Computed values

Task: estimate the r2SCAN + SOC result for holes in Na3MoO3N in Pmn21 (remark: The holes are so heavy that they may hop rather than move in bands, which the calculation assumes).
Answer: highest power factor over relaxation time (300 K) 14 ×10¹⁰ W/(m K² s), highest power factor over relaxation time (600 K) 16 ×10¹⁰ W/(m K² s) and highest power factor over relaxation time (900 K) 15 ×10¹⁰ W/(m K² s)